Calculated properties

r2SCAN+rVV10 gives a-Ge₀.₃₅As₀.₃₃Se₀.₃₂ (remark: a learned potential made the glass) a constant-volume specific heat (harmonic approximation, 100 K) of 0.222 J/(g K), a constant-volume specific heat (harmonic approximation, 150 K) of 0.270 J/(g K), a constant-volume specific heat (harmonic approximation, 200 K) of 0.293 J/(g K), a constant-volume specific heat (harmonic approximation, 250 K) of 0.306 J/(g K), a constant-volume specific heat (harmonic approximation, 300 K) of 0.313 J/(g K) and a constant-volume specific heat (harmonic approximation, 400 K) of 0.320 J/(g K).
r2SCAN+rVV10 predicts that a-In₀.₁₅Ge₀.₂₇Te₀.₅₈ (remark: a learned potential made the glass) has a constant-volume specific heat (harmonic approximation, 500 K) of 0.223 J/(g K) and a constant-volume specific heat (harmonic approximation, 600 K) of 0.223 J/(g K).
r2SCAN+rVV10 predicts that amorphous In92Si8 oxide (remark: a learned potential made the glass) has a constant-volume specific heat (harmonic approximation, 500 K) of 0.431 J/(g K) and a constant-volume specific heat (harmonic approximation, 600 K) of 0.444 J/(g K).
r2SCAN+rVV10 gives amorphous Ta53Ti28Nb11Si8 oxide (remark: a learned potential made the glass) a constant-volume specific heat (harmonic approximation, 500 K) of 0.452 J/(g K) and a constant-volume specific heat (harmonic approximation, 600 K) of 0.470 J/(g K).
r2SCAN+rVV10 gives a-Si₀.₇₃Al₀.₁₅Na₀.₁₂O₁.₇₄₅ (remark: a learned potential made the glass; the cells have voids) a constant-volume specific heat (harmonic approximation, 500 K) of 0.987 J/(g K) and a constant-volume specific heat (harmonic approximation, 600 K) of 1.05 J/(g K).
DFT-r2SCAN gives Co₀.₆Al₀.₁₁B₀.₂₉ amorphous alloy (remark: a learned potential made the glass) a constant-volume specific heat (harmonic approximation, 100 K) of 0.220 J/(g K), a constant-volume specific heat (harmonic approximation, 150 K) of 0.331 J/(g K), a constant-volume specific heat (harmonic approximation, 200 K) of 0.405 J/(g K), a constant-volume specific heat (harmonic approximation, 250 K) of 0.455 J/(g K), a constant-volume specific heat (harmonic approximation, 300 K) of 0.489 J/(g K) and a constant-volume specific heat (harmonic approximation, 400 K) of 0.531 J/(g K).
r2SCAN+rVV10 predicts that a-Hf₀.₅₇Sr₀.₄₃O₁.₅₇ (remark: a learned potential made the glass) has a constant-volume specific heat (harmonic approximation, 500 K) of 0.356 J/(g K) and a constant-volume specific heat (harmonic approximation, 600 K) of 0.365 J/(g K).
r2SCAN+rVV10 predicts that melt-quenched amorphous La<sub>0.59</sub>Ti<sub>0.41</sub>O<sub>x</sub> (remark: a learned potential made the glass) has a constant-volume specific heat (harmonic approximation, 500 K) of 0.476 J/(g K) and a constant-volume specific heat (harmonic approximation, 600 K) of 0.489 J/(g K).
r2SCAN+rVV10 gives amorphous Pb46W40Te14 oxide (remark: a learned potential made the glass; the cells have voids) a constant-volume specific heat (harmonic approximation, 500 K) of 0.302 J/(g K) and a constant-volume specific heat (harmonic approximation, 600 K) of 0.311 J/(g K).
r2SCAN+rVV10 predicts that amorphous Ge25Si22Se53 (remark: a learned potential made the glass) has a constant-volume specific heat (harmonic approximation, 500 K) of 0.364 J/(g K) and a constant-volume specific heat (harmonic approximation, 600 K) of 0.368 J/(g K).
r2SCAN+rVV10 predicts that amorphous Si29S71 (remark: a learned potential made the glass) has a constant-volume specific heat (harmonic approximation, 100 K) of 0.336 J/(g K), a constant-volume specific heat (harmonic approximation, 150 K) of 0.457 J/(g K), a constant-volume specific heat (harmonic approximation, 200 K) of 0.549 J/(g K), a constant-volume specific heat (harmonic approximation, 250 K) of 0.614 J/(g K), a constant-volume specific heat (harmonic approximation, 300 K) of 0.660 J/(g K) and a constant-volume specific heat (harmonic approximation, 400 K) of 0.715 J/(g K).
r2SCAN+rVV10 predicts that a-Sb₀.₁₅Se₀.₈₅ (remark: a learned potential made the glass) has a constant-volume specific heat (harmonic approximation, 100 K) of 0.218 J/(g K), a constant-volume specific heat (harmonic approximation, 150 K) of 0.252 J/(g K), a constant-volume specific heat (harmonic approximation, 200 K) of 0.268 J/(g K), a constant-volume specific heat (harmonic approximation, 250 K) of 0.276 J/(g K), a constant-volume specific heat (harmonic approximation, 300 K) of 0.280 J/(g K) and a constant-volume specific heat (harmonic approximation, 400 K) of 0.285 J/(g K).
r2SCAN+rVV10 predicts that a-SiBAlOxNy (Si:B:Al = 57:31:12, O:N = 85:15) (remark: a learned potential made the glass) has a constant-volume specific heat (harmonic approximation, 500 K) of 1.04 J/(g K) and a constant-volume specific heat (harmonic approximation, 600 K) of 1.11 J/(g K).
r2SCAN+rVV10 gives a-Ta₀.₈₂Si₀.₁₈O₂.₄₁ (remark: a learned potential made the glass) a constant-volume specific heat (harmonic approximation, 100 K) of 0.136 J/(g K), a constant-volume specific heat (harmonic approximation, 150 K) of 0.199 J/(g K), a constant-volume specific heat (harmonic approximation, 200 K) of 0.248 J/(g K), a constant-volume specific heat (harmonic approximation, 250 K) of 0.286 J/(g K), a constant-volume specific heat (harmonic approximation, 300 K) of 0.315 J/(g K) and a constant-volume specific heat (harmonic approximation, 400 K) of 0.356 J/(g K).
r2SCAN+rVV10 gives a-SiYCaOxNy (Si:Y:Ca = 55:36:9, O:N = 47:53) (remark: a learned potential made the glass) a constant-volume specific heat (harmonic approximation, 500 K) of 0.688 J/(g K) and a constant-volume specific heat (harmonic approximation, 600 K) of 0.724 J/(g K).
r2SCAN+rVV10 gives a-Ge₀.₂₈Si₀.₀₆Sb₀.₂₉S₀.₃₇ (remark: a learned potential made the glass) a constant-volume specific heat (harmonic approximation, 100 K) of 0.220 J/(g K), a constant-volume specific heat (harmonic approximation, 150 K) of 0.272 J/(g K), a constant-volume specific heat (harmonic approximation, 200 K) of 0.302 J/(g K), a constant-volume specific heat (harmonic approximation, 250 K) of 0.319 J/(g K), a constant-volume specific heat (harmonic approximation, 300 K) of 0.330 J/(g K) and a constant-volume specific heat (harmonic approximation, 400 K) of 0.342 J/(g K).
DFT-r2SCAN predicts that Co₀.₇₁Hf₀.₂Zr₀.₀₉ amorphous alloy (remark: a learned potential made the glass) has a constant-volume specific heat (harmonic approximation, 500 K) of 0.284 J/(g K) and a constant-volume specific heat (harmonic approximation, 600 K) of 0.286 J/(g K).
r2SCAN+rVV10 predicts that a-Hf₀.₅₆Y₀.₃₄Ta₀.₁O₁.₈₈ (remark: a learned potential made the glass) has a constant-volume specific heat (harmonic approximation, 500 K) of 0.362 J/(g K) and a constant-volume specific heat (harmonic approximation, 600 K) of 0.373 J/(g K).
r2SCAN+rVV10 gives a-BSiAlOxNy (B:Si:Al = 35:33:32, O:N = 62:38) (remark: a learned potential made the glass) a constant-volume specific heat (harmonic approximation, 100 K) of 0.232 J/(g K), a constant-volume specific heat (harmonic approximation, 150 K) of 0.396 J/(g K), a constant-volume specific heat (harmonic approximation, 200 K) of 0.544 J/(g K), a constant-volume specific heat (harmonic approximation, 250 K) of 0.672 J/(g K), a constant-volume specific heat (harmonic approximation, 300 K) of 0.781 J/(g K) and a constant-volume specific heat (harmonic approximation, 400 K) of 0.947 J/(g K).
DFT-r2SCAN gives amorphous Ni45P23Si18Cu14 (remark: a learned potential made the glass) a constant-volume specific heat (harmonic approximation, 500 K) of 0.503 J/(g K) and a constant-volume specific heat (harmonic approximation, 600 K) of 0.510 J/(g K).
r2SCAN+rVV10 predicts that a-Si–C–N (39 at.% Si, 48 at.% C and 13 at.% N, ρ = 2.506 g/cm³) (remark: a learned potential made the glass) has a constant-volume specific heat (harmonic approximation, 100 K) of 0.183 J/(g K), a constant-volume specific heat (harmonic approximation, 150 K) of 0.359 J/(g K), a constant-volume specific heat (harmonic approximation, 200 K) of 0.523 J/(g K), a constant-volume specific heat (harmonic approximation, 250 K) of 0.662 J/(g K), a constant-volume specific heat (harmonic approximation, 300 K) of 0.776 J/(g K) and a constant-volume specific heat (harmonic approximation, 400 K) of 0.942 J/(g K).
r2SCAN+rVV10 gives a-Si₀.₆₈Al₀.₂₁B₀.₁₁O₁.₈₄ (remark: a learned potential made the glass) a constant-volume specific heat (harmonic approximation, 500 K) of 0.998 J/(g K) and a constant-volume specific heat (harmonic approximation, 600 K) of 1.06 J/(g K).
r2SCAN+rVV10 gives amorphous Hf51Ti39Zr10 oxide (remark: a learned potential made the glass) a constant-volume specific heat (harmonic approximation, 100 K) of 0.146 J/(g K), a constant-volume specific heat (harmonic approximation, 150 K) of 0.224 J/(g K), a constant-volume specific heat (harmonic approximation, 200 K) of 0.287 J/(g K), a constant-volume specific heat (harmonic approximation, 250 K) of 0.334 J/(g K), a constant-volume specific heat (harmonic approximation, 300 K) of 0.369 J/(g K) and a constant-volume specific heat (harmonic approximation, 400 K) of 0.414 J/(g K).
r2SCAN+rVV10 gives a-In₀.₁₇Sb₀.₁₂Te₀.₆₃Se₀.₀₈ (remark: a learned potential made the glass) a constant-volume specific heat (harmonic approximation, 100 K) of 0.172 J/(g K), a constant-volume specific heat (harmonic approximation, 150 K) of 0.189 J/(g K), a constant-volume specific heat (harmonic approximation, 200 K) of 0.196 J/(g K), a constant-volume specific heat (harmonic approximation, 250 K) of 0.200 J/(g K), a constant-volume specific heat (harmonic approximation, 300 K) of 0.202 J/(g K) and a constant-volume specific heat (harmonic approximation, 400 K) of 0.204 J/(g K).
r2SCAN+rVV10 predicts that a-Si₀.₅La₀.₄B₀.₁O₁.₇₅ (remark: a learned potential made the glass) has a constant-volume specific heat (harmonic approximation, 100 K) of 0.206 J/(g K), a constant-volume specific heat (harmonic approximation, 150 K) of 0.296 J/(g K), a constant-volume specific heat (harmonic approximation, 200 K) of 0.366 J/(g K), a constant-volume specific heat (harmonic approximation, 250 K) of 0.423 J/(g K), a constant-volume specific heat (harmonic approximation, 300 K) of 0.468 J/(g K) and a constant-volume specific heat (harmonic approximation, 400 K) of 0.534 J/(g K).
DFT-r2SCAN gives W₀.₆₂Zn₀.₃₈ amorphous alloy (remark: a learned potential made the glass; some cells are partly ordered) a constant-volume specific heat (harmonic approximation, 100 K) of 0.124 J/(g K), a constant-volume specific heat (harmonic approximation, 150 K) of 0.150 J/(g K), a constant-volume specific heat (harmonic approximation, 200 K) of 0.162 J/(g K), a constant-volume specific heat (harmonic approximation, 250 K) of 0.168 J/(g K), a constant-volume specific heat (harmonic approximation, 300 K) of 0.171 J/(g K) and a constant-volume specific heat (harmonic approximation, 400 K) of 0.175 J/(g K).
DFT-r2SCAN predicts that a-W–Si–B (50 at.% W, 10 at.% Si and 40 at.% B) (remark: a learned potential made the glass) has a constant-volume specific heat (harmonic approximation, 100 K) of 0.102 J/(g K), a constant-volume specific heat (harmonic approximation, 150 K) of 0.138 J/(g K), a constant-volume specific heat (harmonic approximation, 200 K) of 0.164 J/(g K), a constant-volume specific heat (harmonic approximation, 250 K) of 0.184 J/(g K), a constant-volume specific heat (harmonic approximation, 300 K) of 0.198 J/(g K) and a constant-volume specific heat (harmonic approximation, 400 K) of 0.217 J/(g K).
DFT-r2SCAN gives W₀.₅₄Pt₀.₂₄Co₀.₁₇B₀.₀₅ amorphous alloy (remark: a learned potential made the glass; some cells are partly ordered) a constant-volume specific heat (harmonic approximation, 500 K) of 0.155 J/(g K) and a constant-volume specific heat (harmonic approximation, 600 K) of 0.157 J/(g K).
DFT-r2SCAN gives Co₀.₈₄Y₀.₁₆ amorphous alloy (remark: a learned potential made the glass) a constant-volume specific heat (harmonic approximation, 500 K) of 0.382 J/(g K) and a constant-volume specific heat (harmonic approximation, 600 K) of 0.385 J/(g K).
r2SCAN+rVV10 predicts that a-Ti₀.₆₇Si₀.₂₁Hf₀.₁₂O₂ (remark: a learned potential made the glass) has a constant-volume specific heat (harmonic approximation, 500 K) of 0.702 J/(g K) and a constant-volume specific heat (harmonic approximation, 600 K) of 0.733 J/(g K).
r2SCAN+rVV10 predicts that a-Ge₀.₄₄Te₀.₁₈Se₀.₃₈ (remark: a learned potential made the glass) has a constant-volume specific heat (harmonic approximation, 100 K) of 0.213 J/(g K), a constant-volume specific heat (harmonic approximation, 150 K) of 0.250 J/(g K), a constant-volume specific heat (harmonic approximation, 200 K) of 0.267 J/(g K), a constant-volume specific heat (harmonic approximation, 250 K) of 0.276 J/(g K), a constant-volume specific heat (harmonic approximation, 300 K) of 0.281 J/(g K) and a constant-volume specific heat (harmonic approximation, 400 K) of 0.286 J/(g K).
r2SCAN+rVV10 gives a-SiBOxNy (Si:B = 95:5, O:N = 20:80) (remark: a learned potential made the glass) a constant-volume specific heat (harmonic approximation, 100 K) of 0.169 J/(g K), a constant-volume specific heat (harmonic approximation, 150 K) of 0.321 J/(g K), a constant-volume specific heat (harmonic approximation, 200 K) of 0.463 J/(g K), a constant-volume specific heat (harmonic approximation, 250 K) of 0.588 J/(g K), a constant-volume specific heat (harmonic approximation, 300 K) of 0.695 J/(g K) and a constant-volume specific heat (harmonic approximation, 400 K) of 0.857 J/(g K).